Calculated properties

* methylated amorphous SiO2 (a model of SiOCH), with 2.8 Si-CH3 and 1.4 OH per nm², reaction O-H* + AlMe3 → O-AlMe2* + CH4 (AlMe3 = trimethylaluminium), 1.45 nm² cell, gas at 10 Pa: transition-state theory on rev-vdW-DF2//r²SCAN+rVV10 (remark: this method missed its lab check on sticking probabilities; one patch of a glass that a learned potential made; the slab may have a lower form) log10 of the net turnover frequency in s⁻¹ at 150 °C, neglecting competing reactions 4.4, log10 of the net turnover frequency in s⁻¹ at 250 °C, neglecting competing reactions 3.8, log10 of the net turnover frequency in s⁻¹ at 350 °C, neglecting competing reactions 3.2, log10 of the net turnover frequency in s⁻¹ at 450 °C, neglecting competing reactions 2.6